First-principles data

Within GGA-PBEsol, Cd$_4$As$_2$S [P3m1] (-1% biaxial strain in the (0001) plane) is found to have a density of states within about 0.2 eV of the Fermi level of 0.098 states/eV per atom, an energy relative to the unstrained cell of 2.177 meV/atom and a mean in-plane stress, positive in tension of -1.032 GPa.

Cr$_2$PBr$_2$I [Pmm2] (no spin) was studied in r2SCAN+rVV10, where its density of states within about 0.2 eV of the Fermi level equals 1.020 states/eV per atom and its energy relative to the ferromagnetic start equals 1705 meV per Cr atom.

As measured, unstrained MnAu2 (tetragonal, I4/mmm) has an ordered moment of 3.04 μB (for Mn, 290 K). the Mn-Au compound MnAu$_2$ [I4/mmm] (-1.5% biaxial strain in the (001) plane) was studied in GGA-PBEsol, where its density of states within about 0.2 eV of the Fermi level equals 0.303 states/eV per atom, its mean Fermi velocity equals 8.344 10⁵ m/s, its spin polarisation near the Fermi level equals 1.14 %, its largest spin moment on one atom equals 3.703 μB, its energy relative to the unstrained cell equals 3.345 meV/atom and its mean in-plane stress, positive in tension equals -2.089 GPa.

Within LDA, the Ru-Co compound RuCo$_2$ [P$\bar{3}$m1] (on the lattice of RuIr2) is found to have a density of states within about 0.2 eV of the Fermi level of 1.810 states/eV per atom, a mean Fermi velocity of 2.603 10⁵ m/s, a spin polarisation near the Fermi level of -31.89 % and a largest spin moment on one atom of 1.758 μB.

Within optB88-vdW, Na$_4$BaCS [P$\bar{6}$m2] is found to have a density of states within about 0.2 eV of the Fermi level of 0.316 states/eV per atom.

InGaNSb [Pmm2] was studied in PW91, where its density of states within about 0.2 eV of the Fermi level equals 0.289 states/eV per atom and its mean Fermi velocity equals 7.453 10⁵ m/s.

VTi$_2$S$_2$Se$_4$ [C2/m] was studied in PBE+D3(BJ), where its density of states within about 0.2 eV of the Fermi level equals 0.511 states/eV per atom, its spin polarisation near the Fermi level equals 44.95 % and its largest spin moment on one atom equals 0.948 μB.

Within AM05, the silver copper niobium oxide Ag$_2$CuNbO$_4$ [P$\bar{6}$m2] (remark: doubtful) is found to have a density of states within about 0.2 eV of the Fermi level of 0.303 states/eV per atom.

Within GGA-PBEsol, AlB2-type YB$_2$ is found to have a density of states within about 0.2 eV of the Fermi level of 0.331 states/eV per atom, a mean Fermi velocity of 5.988 10⁵ m/s, a shear modulus (Hill average) of 159.3 GPa, a Young's modulus (Hill average) of 365.7 GPa, an elastic constant C11 of 378.9 GPa and an elastic constant C12 of 48.82 GPa.

the Ag-Cu-Al compound Ag$_3$Cu$_3$Al$_2$ [Pmm2] was studied in LDA, where its density of states within about 0.2 eV of the Fermi level equals 0.315 states/eV per atom.

Within GGA-PBE, the Ta-Ag compound Ta$_2$Ag [P$\bar{3}$m1] is found to have a density of states within about 0.2 eV of the Fermi level of 0.758 states/eV per atom, a mean Fermi velocity of 4.809 10⁵ m/s, a shear modulus (Hill average) of 45.15 GPa, a Young's modulus (Hill average) of 124.0 GPa, an elastic constant C11 of 244.5 GPa and an elastic constant C12 of 116.2 GPa.

the zirconium platinum nickel germanide ZrPt$_2$NiGe$_4$ [Pm] (+1% uniaxial strain along [010]) was studied in r²SCAN, where its density of states within about 0.2 eV of the Fermi level equals 0.463 states/eV per atom.

Within r²SCAN, ordered Ge$_{0.125}$Sn$_{0.875}$ [P$\bar{4}$3m] (-1.6% uniaxial strain along [110]) is found to have a density of states within about 0.2 eV of the Fermi level of 0.054 states/eV per atom, an energy relative to the unstrained cell of 2.013 meV/atom and a uniaxial stress, positive in tension of -1.155 GPa.

Within GGA-PBE, the Cu-In-Sn compound CuIn$_2$Sn$_2$ [C2/c] is found to have a density of states within about 0.2 eV of the Fermi level of 0.400 states/eV per atom.

Within GGA-PBE, the cobalt molybdenum vanadium phosphide Co$_2$MoVP$_4$ [P$\bar{6}$m2] (+3% uniaxial strain along [0001], other dimensions held) is found to have a density of states within about 0.2 eV of the Fermi level of 0.486 states/eV per atom, an energy relative to the unstrained cell of 12.49 meV/atom and a uniaxial stress, positive in tension of 9.816 GPa.

Within GGA-PBE, the Pt-Pb compound PtPb$_2$ [P$\bar{3}$m1] is found to have a density of states within about 0.2 eV of the Fermi level of 0.457 states/eV per atom and a mean Fermi velocity of 9.687 10⁵ m/s.